Computed values

Compound; Symmetry; System; Functional; Remark; Result
WV₂S₆; -; freestanding sheet, using the WMo₂S₆ cell parameters; DFT (PBE); -; "mean NN distance 2.362 angstrom; thickness excluding van der Waals radii 3.099 angstrom; average V-site bond length (6 nearest neighbors) 2.359 angstrom"
ZrO₂; Pca2₁, orthorhombic; -3% biaxial strain parallel to (001), zero out-of-plane strain; rigid-ion Morse (force field); -; "E_strain 50.22 meV atom⁻¹; mean in-plane normal stress in the tension-positive convention -25.27 GPa"
ZnNi₂O₄; Fd3̄m, cubic; biaxially strained by +1% in the (111) plane; CHGNet 0.3.0 (machine-learned potential); -; mean atomic volume 10.5 A^3/atom
YRu₃Si₂; P6/mmm, hexagonal; biaxially strained by -2% in the (0001) plane; DFT (PBEsol); -; "E_strain 9.854 meV atom⁻¹; mean in-plane normal stress in the tension-positive convention -4.516 GPa"
SnGeO4; Pnc2; +3% biaxial strain in the (001) plane, other dimensions held; DFT (PBEsol); -; electron effective mass m* 0.13 m0
Ga₃TeSeS; -; freestanding sheet, biaxial in-plane strain ε = +1.5%; DFT-LDA; doubtful; mh* (harmonic average over directions) 3.712 m0
NbFeSb; F-43m; -; r2SCAN meta-GGA; -; K0 180 GPa
Nb₅C₂N₃; R3̄m, rhombohedral; +2.4% biaxial strain parallel to (0001), zero out-of-plane strain; DFT (PBE); -; DOS within ~0.2 eV of EF 0.451 states/eV per atom